First-principles data

Calculations on an K atom inserted into amorphous Ru50Ta50 (largest interstitial voids as initial sites, relaxed, arithmetic mean over sites) with DFT (r2SCAN) (remark: this method missed its lab check; a learned potential made the glass; single hops understate the barrier to diffusion) yield a smallest single-jump activation barrier of 1.28 eV.
Calculations on an extra Ru atom in amorphous Ta4N5 (relaxed from the largest voids, mean over sites) with DFT (r2SCAN) (remark: this method missed its lab check; a learned potential made the glass; the glass settled further at some sites; single hops understate the barrier to diffusion) yield a smallest single-jump activation barrier of 1.12 eV and an E_sol(TS) of the lowest-barrier hop, ref. bulk Ru of 2.05 eV.